| crystal | symmetry | system | theory | remark | surface energy [J/m2] | experimental value |
|---|---|---|---|---|---|---|
| Ta5B6 | Cmmm | (151) surface | r²SCAN | - | 3.18 | - |
| (210)-oriented Ti3P surface | Pnma | - | GGA-PBEsol | - | 2.48 | - |
| (001)-oriented NbW9 surface | P2/m | - | r²SCAN | - | 3.44 | - |
| (110)-oriented Lu2Zr4Ga3N3 surface | Cmcm | - | r²SCAN | - | 1.74 | - |
| (102)-oriented BeZnGa4SnGeP8 surface | P-42m | - | r²SCAN | may be polar | 0.99 | - |
| (131)-oriented ZrNi2RuBe2 surface | Cmmm | spin-paired calculation | r²SCAN | - | 2.45 | - |
| (21-30)-oriented Hf6CoGeSb surface | P-6 | spin-paired calculation | r²SCAN | - | 1.85 | - |
| (001)-oriented NbV2W7 surface | P2/m | - | r²SCAN | - | 3.36 | - |
| Pt3In2Sn | P6/mmm | (0001) surface | r²SCAN | - | 0.77 | - |
| (011)-oriented cementite-type Pd3P surface | - | - | r²SCAN | - | 1.32 | - |
| high tridymite (silica) | - | (11-22) slab | r²SCAN | - | 1.97 | SiO2 (phase not stated): mean surface energy = 0.307 J/m² (silica) |
| (21-31)-oriented ErIr3B2 surface | P6/mmm | - | r²SCAN | - | 2.14 | - |
| (111)-oriented ErIr2Pt surface | P4/mmm | - | GGA-PBEsol | - | 2.06 | - |
| (111)-oriented Hf10NiSnSb4 surface | I422 | spin-paired calculation | r²SCAN | - | 1.66 | - |
| (001)-oriented Na7CuTa4Sb4O24 surface | P-4 | - | r²SCAN | - | 1.10 | - |
| (103)-oriented ErCo2B2 surface | I4/mmm | spin-paired calculation | r²SCAN | - | 2.28 | - |
| (10-11)-oriented Ta12Ni11B10 surface | P-6m2 | spin-paired calculation | r²SCAN | - | 2.49 | - |
| (001)-oriented PbHg4CdZn3Sn3O16 surface | P2 | - | r²SCAN | may be polar | 0.96 | - |
| (21-30)-oriented Hf6PtSb2 surface | P-62m | - | r²SCAN | - | 1.83 | - |
| In4GaN5 | P21 | (102) surface | r²SCAN | - | 1.50 | - |
| (10-10)-oriented Y3NiRh2Al3 surface | P-62m | spin-paired calculation | GGA-PBEsol | - | 1.64 | - |
| (310)-oriented V3P surface | I-4 | - | r²SCAN | - | 2.51 | - |
| (110)-oriented MgPd2 surface | I4/mmm | - | r²SCAN | - | 1.33 | - |
| (101)-oriented LaErIr2 surface | P4/mmm | - | GGA-PBEsol | - | 1.46 | - |